First-principles data

Calculations on Mg2HfAl (P4/mmm) with MACE-MPA-0 (machine-learned potential) yield a cell volume per atom of 19.9 Å³ per atom.

Calculations on TaZnCd2In3 (C2/m) with r2SCAN yield an average distance from the Ta site to its 12 nearest neighbors of 2.996 angstrom.